Computed values

vysotskite (PdS) [P42/m], Se substituting for S, 1 in 16 by DFT (PBEsol) => a 6.423 Å, unit-cell parameter c 6.598 Å, ⟨d_NN⟩ (dopant site, 4-fold coordination) 2.413 Å, change in average atomic volume 0.961 %
monoclinic ordered Sc₀.₈In₀.₂N [C2/m, no. 12], (100) slab, 18.4 Å thick layer by DFT (PBE) (remark: doubtful: it includes the strain energy of another functional's geometry) => surface energy γ 3.3 J m-2
trigonal InNiSbZn [P3m1, no. 156], (112̄0) slab, 6.4 Å thick layer by DFT-LDA (remark: doubtful: it includes the strain energy of another functional's geometry) => surface energy γ 1.1 J m-2
monoclinic ordered Mg₀.₅Zn₀.₅O [Pm, no. 6], substitutional Sn on the Mg site (Sn(Mg)) (site 3 of 3), substitution level 1/6 by HSE06@PBE => calculated width of the largest electronic gap close to E_F 1.492 eV, calculated electronic gap between occupied and empty levels 1.492 eV [experiment: Mg0.5Zn0.5O (alloy): band gap 4.5 eV (film)]